Computed values

Formula, Symmetry, Case, Method, Remark, Result, experiment
ZnBaAsF, P4/nmm, -, DFT (r2SCAN), -, formation energy -2.12 eV/atom, -
barium hafnium lead oxide BaHfPb2O6, P4mm, -, SevenNet-l3i5 (machine-learned potential), doubtful: it relaxed to a cell whose proportions differ from the given one's by over 8%, lowest optical phonon at the zone centre (negative if imaginary) -64.69 cm⁻¹, -
Y-Cu-Ag-Sn compound Y2CuAgSn, Amm2, -, hybrid DFT (HSE06), -, computed band gap 0.00 eV, -
titanium indium boride Ti3InB4, Pmmm, in the unit cell of Sc3InB4, r²SCAN+SOC, -, density of states within about 0.2 eV of the Fermi level 0.402 states/eV per atom, -
WRuRhPt, Pmmm, -, PET-OMat-S (machine-learned potential), -, shear modulus (Hill average) 160.6 GPa; Young's modulus (Hill average) 405.9 GPa; Poisson's ratio (Hill average) 0.264; longitudinal speed of sound in a polycrystal 5.511 km/s; transverse speed of sound in a polycrystal 3.122 km/s; elastic Debye temperature 422.1 K, -
In-La-Y-Al compound InLaYAl, F-43m, -, DFT-PBEsol, -, volume 26.1 Å³/atom, -
tin lead oxide Sn3Pb5O12, P1, -, hybrid DFT (HSE06), -, computed band gap 1.69 eV, -
stannite-type SnHgCu2S4, -, -, DFT (r2SCAN), -, volume 21.3 Å³/atom, -
strontium lanthanum lead oxide SrLa2PbO6, R-3, -, DFT (r2SCAN), -, static dielectric constant 19.0, -
barium aluminum telluride BaAl2Te4, I422, -, PBEsol+D3(BJ), -, computed smallest direct gap 1.702 eV, -
hcp Ni, P63/mmc, [1-100]–[11-20] shear strain: +1.5%, DFT (LDA), -, net magnetic moment 0.60 μB/atom, unstrained Ni (Fm-3m): saturation moment per atom 0.6 μB (bulk value)
rubidium yttrium scandium sulfide Rb2YScS4, P2/m, -, DFT (r2SCAN), doubtful, mean electron effective mass 0.68 m_e, -
Al2In3P4As, Imm2, -, PBEsol+D3(BJ), doubtful: it includes the strain energy of another functional's geometry, formation energy -0.26 eV/atom, -
Hf-Ir-Ga compound HfIr2Ga, I4/mmm, -, vdW-DF-cx, without LO-TO splitting, highest zone-center phonon frequency 205 cm-1, -
Sr3CaSO3, Pm-3m, -, MACE-MPA-0 (machine-learned potential), -, formation energy -2.45 eV/atom, -
TiTaW2Mo4, P4/mmm, -, PET-MAD-S 1.6 (machine-learned potential), -, shear modulus (Hill average) 87.70 GPa; Young's modulus (Hill average) 228.2 GPa; elastic constant C11 304.5 GPa; elastic constant C12 144.9 GPa; elastic constant C13 124.1 GPa; elastic constant C33 327.1 GPa, -